Computed values

crystal; case; theory; remark; reaction energy (each species adsorbed separately) [eV]
the reaction Al(acac)(CH3)2* → Al(CH3)2* + acac* on Ru(10-15); acac: acetylacetonate; rev-vdW-DF2; this method puts whole depositions too far uphill; -0.28